Simulation summary

compound & space group & experiment & method & formation energy from the elements [eV/atom] \\
\hline
TaTe$_4$ & P4/mcc, No. 124 & - & DFT (r2SCAN) & -0.28 \\
Be4P2Se & I-4m2 & - & r2SCANh & -0.51 \\
Ba$_8$CaTe$_3$O$_{18}$ & P2$_1$/c, No. 14 & - & DFT (r2SCAN) & -2.53 \\
CaSnS$_2$ & R$\bar{3}$m, No. 166 & - & DFT (r2SCAN) & -1.38 \\
YRh5 & P6/mmm & - & DFT (r2SCAN) & -0.32 \\
Mg2Pt4Si & I4/mmm & - & DFT (r2SCAN) & -0.81 \\
AlNb(CN2)4 & P2/c & - & r2SCAN+D4 & -0.34 \\
RbInZrBr$_6$ & R3, No. 146 & - & r2SCAN+rVV10 & -1.55 \\
LiInSi2O6 & C2/c & - & DFT (r2SCAN) & -2.66 \\
SrTc2Si2 & I4/mmm & - & DFT (r2SCAN) & -0.42 \\
Rh$_2$IrPt$_4$Cu$_2$ & Immm, No. 71 & - & DFT (PBEsol) & -0.02 \\
PbGeS3 & P21 & - & r2SCAN+rVV10 & -0.50 \\
Ni$_4$Be$_3$ & P4/mmm, No. 123 & - & DFT (r2SCAN) & -0.26 \\
LuBi$_3$O$_4$Cl$_4$ & Amm2, No. 38 & - & r2SCAN+D4 & -1.96 \\
Hf$_2$SbN$_2$ & P$\bar{3}$m1, No. 164 & - & DFT (r2SCAN) & -1.47 \\
GaAs & P6$_2$22, No. 180 & GaAs (F-43m): formation enthalpy -17 kcal/mol (298 K) & r2SCAN+D4 & -0.24 \\
Sc$_2$CF$_2$ & P$\bar{3}$m1, No. 164 & - & r2SCAN+D4 & -2.73 \\
KCdBS3 & P1 & - & DFT (r2SCAN) & -0.85 \\
BiI$_2$Br & C2/m, No. 12 & - & r2SCAN+D4 & -0.59 \\
TbNi2Sb2 & P4/nmm & - & DFT (r2SCAN) & -0.61 \\
AgScMo$_2$O$_8$ & P$\bar{3}$m1, No. 164 & - & DFT (r2SCAN) & -2.25 \\
Rb$_2$BiSbTe$_4$ & P2/m, No. 10 & - & r2SCAN+rVV10 & -0.67 \\
Ga$_3$AsS$_3$ & Amm2, No. 38 & - & DFT (r2SCAN) & -0.69 \\
KC$_2$O$_3$F$_3$ & Cm, No. 8 & - & DFT (r2SCAN) & -1.86 \\